AsSb (Fm-3m) by r2SCAN+rVV10 -> total-energy difference E − E_C2/m 47.42 meV atom⁻¹